We ran MACE-MPA-0 (machine-learned potential) on Sr₂IrGa₂ (C2/m) and found that its arithmetic mean of the Voigt and Reuss shear moduli is 17.74 GPa, its VRH Young's modulus is 46.07 GPa, its Poisson's ratio from the Hill-averaged bulk and shear moduli is 0.298, its speed of sound (longitudinal, polycrystalline) is 3.111 km/s, its transverse wave speed c_T in a polycrystalline solid is 1.668 km/s and its Debye temperature derived from elastic moduli is 186.2 K.

We ran DFT-PBEsol on Zr₂W₂N₃ (C2/m) (+1.6% uniaxial strain along [100]) and found that its atomic volume is 12.2 Å³/atom.

When In4SiS3 (Cmmm) is calculated with DFT-PBEsol, the mean density of states in a window of roughly ±0.4 eV centred on E_F is 0.294 states/eV per atom and the energy relative to the I4/mmm ordering is 27.16 meV per atom.

When ZnMoN2 (P63mc) is calculated with DFT-PBEsol, the atomic volume is 10.4 Å³/atom.

When Cr₂NiSn₃ (Cmmm) is calculated with DFT-r2SCAN (remark: doubtful: the cell is unstable against strain in DFT), the arithmetic mean of the Voigt and Reuss shear moduli is 50.13 GPa, the VRH Young's modulus is 126.2 GPa, the Poisson's ratio from the Hill-averaged bulk and shear moduli is 0.258, the speed of sound (longitudinal, polycrystalline) is 4.575 km/s, the transverse wave speed c_T in a polycrystalline solid is 2.612 km/s and the Debye temperature derived from elastic moduli is 320.8 K.

We ran r²SCAN+D3(BJ) on C₂I₄O₂Pt₂ (C2/c) (-0.75% biaxial strain in the (001) plane) and found that its cell length a is 10.59 angstrom, its lattice parameter b is 8.903 angstrom, its unit-cell parameter c is 13.10 angstrom, its ρ_calc is 5.517 g/cm³, its nearest-neighbor distance averaged over all atoms is 1.879 angstrom and its shortest bond length from Pt to its first coordination sphere is 1.845 angstrom.

We ran SevenNet-0 (machine-learned potential) on PrSeCl (P4/nmm) and found that its arithmetic mean of the Voigt and Reuss shear moduli is 20.99 GPa, its VRH Young's modulus is 56.60 GPa, its elastic constant C11 is 83.38 GPa, its elastic constant C12 is 50.42 GPa, its elastic constant C13 is 45.30 GPa and its elastic constant C33 is 114.6 GPa.

We ran PET-MAD-S 1.6 (machine-learned potential) on Ag2ZnBr2I2 (P1) and found that its bulk modulus B_0 is 16 GPa.

We ran DFT-HSE06 on BeMg2SeTe2 (Imm2) (-2.4% biaxial strain in the (010) plane) and found that its strong-absorption onset (α = 10 μm⁻¹) is 4.337 eV, its reflectance R at λ = 589 nm is 17.59 %, its refractive index n (λ = 589 nm) is 2.444, its imaginary refractive index (589 nm) is 0.000, its refractive index n (λ = 193 nm) is 2.564 and its imaginary refractive index (193 nm) is 2.532.

When La (Im-3m) is calculated with PBEsol+SOC, the mean density of states in a window of roughly ±0.2 eV centred on E_F is 2.973 states/eV per atom and the ⟨v_F⟩ is 2.786 10⁵ m/s.

When Ca2SrUO6 (R-3) is calculated with DFT-PBEsol, the lowest zone-center optical phonon frequency (negative if imaginary) is 122.8 cm^-1, the orientationally averaged electronic relative permittivity ε_r,∞ is 3.988, the polarization-averaged long-wavelength refractive index is 1.997 and the birefringence (n_e − n_o) is 0.078.

When ScNiBi₂ (P4/nmm) (at 1.5 GPa) is calculated with DFT-PBEsol, the theoretical energy band gap is 0.00 eV.